DFT results

Q: What does DD-PBE0 on HSE06 geometries give for C on O's site next to Sc on Hf's site in monoclinic HfO2 (P21/c) (charge +1, spin 1, on the O site with 3 Hf at a mean 2.08 Å, about C1 symmetry, nucleus: Sc with 6 O at 2.06 to 2.19 Å and 1 C at 2.31 Å, part of the defect, 2.31 Å from the atom with the most spin) (remark: not checked against measurements; the ground state is unsure)?
A: The quadrupole coupling eQVzz/h of ⁴⁵Sc is 16.2 MHz.

Task: estimate the PBEsol on HSE06 geometries result for Mn on Ga's site next to Sc on Ga's site in wurtzite GaN (P63mc) (charge -1, spin 5/2, about Cs symmetry, nucleus: Sc with 4 N at 2.02 to 2.07 Å, part of the defect, 3.2 Å from the atom with the most spin) (remark: not checked against measurements).
Answer: quadrupole coupling eQVzz/h of ⁴⁵Sc 7.94 MHz

Q: What does r2SCAN on HSE06 geometries give for a defect pair of scandium substituting for silicon and vanadium substituting for silicon in 4H-carborundum (P63mc) (4H polytype, charge -1, spin 1/2, on the quasi-cubic site of Si and the quasi-cubic site of Si, about C1 symmetry, nucleus: Sc with 4 C at 2.10 to 2.14 Å, part of the defect, 3.09 Å from the atom with the most spin) (remark: not checked against measurements)?
A: The quadrupole coupling eQVzz/h of ⁴⁵Sc is -7.21 MHz.

Q: What does PBEsol on HSE06 geometries give for the hafnium-scandium pair (Hf_Al–Sc_Al) in AlN (aluminium nitride) (charge -1, spin 1, about Cs symmetry, nucleus: Sc with 4 N at 2.09 to 2.15 Å, part of the defect, 2.79 Å from the atom with the most spin) (remark: not checked against measurements)?
A: The quadrupole coupling eQVzz/h of ⁴⁵Sc is -16.7 MHz.